Calculated properties

gas-phase reaction GeMe4 → GeMe3 + Me | ωB97M-V//PBE0-D3(BJ) | enthalpy of bond dissociation at 298 K: 337.6 kJ mol⁻¹ | Δ$_{r}$G (298 K, 1 bar): 286 kJ mol⁻¹ | Δ$_{r}$G (500 K, 1 bar): 251 kJ mol⁻¹ | Δ$_{r}$G (700 K, 1 bar): 216 kJ mol⁻¹
gas-phase reaction [SbBr3]2 → 2 SbBr3 | ωB97M(2)//PBE0-D3(BJ) (remark: not checked against measurements; the dimer is a loose pair) | enthalpy of dissociation at 298 K: 28.0 kJ mol⁻¹
amorphous SiO2 with 4.1 OH per nm², C atom (in a molecule with no bond to the surface; bonded to 3 H and C) of intact adsorbed acetic acid, coverage 0.69 per nm² | r2SCAN ΔSCF on r2SCAN+rVV10 geometries (remark: not checked against measurements; one small patch, and a learned potential made the glass; the surface is metastable, as it has a lower form) | C 1s CLS vs. the C site with 3 H and one C as bonded neighbors in gas-phase AcOH: -0.42 eV | initial-state contribution to the C 1s core-level shift relative to C bonded to 3 H and C in gas-phase AcOH: 0.38 eV | final-state contribution to the C 1s core-level shift relative to C bonded to 3 H and C in gas-phase AcOH: -0.80 eV
wurtzite ZnO, As-on-Zn substitution (AsZn), defect charge of +3 | PBEsol | As self-force constant along the softest principal axis: 38.4 eV/Å² | intermediate principal on-site spring constant k$_{mid}$ of arsenic: 40.5 eV/Å² | largest eigenvalue of the on-site force-constant matrix of As: 40.5 eV/Å²
the aqueous cleavage of the Si-Ge bond of SiH2(GeH3)-GeH3 (a cluster model of SiGe) by NH2O⁻, 3 further explicit waters, etchant at 1 mol/L, associative path | ωB97M-V/C-PCM//B3LYP-D4 (remark: this method missed its lab check; the change with temperature is unreliable; ωB97M-V's barriers for Ge and SiGe are far above those from measured etch rates) | common logarithm of the transition-state theory (TST) rate per bond per second in 1 molar etchant at 80 °C: 4.5
gaseous Ta(tBu)F4, name: (tert-butyl)tetrafluorotantalum | PBE0-D3(BJ)//ωB97X-D3(BJ) (remark: not checked against measurements) | vertical ionization energy: 10.04 eV | adiabatic IP: 8.57 eV | electron affinity (vertical): 0.37 eV | adiabatic EA: 0.93 eV | VDE (anion): 1.87 eV
the reaction Al(hfac)I2* → AlI2* + hfac* on Al-terminated θ-CuAl2(001), hfac: hexafluoroacetylacetonate | harmonic transition-state theory on rev-vdW-DF2 (remark: this method missed its lab check on barriers) | log10 of the reactive sticking probability at 300 °C: 0.0
gas-phase reaction W(OiPr)6 → W(OH)(OiPr)5 + propene | ωB97M(2)//PBE0-D3(BJ) (remark: not checked against measurements) | enthalpy of reaction at 298 K: 84.8 kJ mol⁻¹
the reaction SiH3Cl* → SiH3* + Cl* on Mo(111) | rev-vdW-DF2 (remark: not checked against measurements) | reaction energy with each species adsorbed separately: -2.05 eV
freestanding (11$\bar{2}$0)-oriented film of wurtzite AlN (P63mc, 10 cation layers thick), each surface carrying 3 added HF per 27 Å² | PBEsol on r2SCAN+rVV10 geometries (remark: not checked against measurements; sensitive to the arrangement of H) | absolute value of the vacuum-level discontinuity across the film: 0.01 eV
W (110), bare, MoCl5 adsorbed on a full inhibitor layer of 1,3-diisopropylimidazol-2-ylidene (bound by IiPr → C9H15N2* + ½ H2; 1.3 per nm²), surface cell area 1.48 nm², p = 10 Pa | transition-state theory on optB88-vdW//r2SCAN+rVV10 (remark: not checked against measurements; the inhibitors move aside, over an unknown barrier; with estimated vibrations) | log10 θ$_{eq}$ of the intact molecule at 400 °C, neglecting reactions: 0.0
5-atom Mo cluster on TiN(111), with a full layer of O in the places of the next N, and H on one O in three, lowest-energy flat-lying configuration | r2SCAN+rVV10 (remark: an idealized termination) | shortest Mo-Mo distance in the cluster: 2.12 Å | distance to the nearest surface O atom: 2.06 Å | Σq_Bader over the cluster atoms: 1.64 e | cluster-projected net spin moment, Hirshfeld scheme: 0.0 μB | adhesion energy of the cluster to the support, without cluster relaxation energy (positive = attractive): 5.30 eV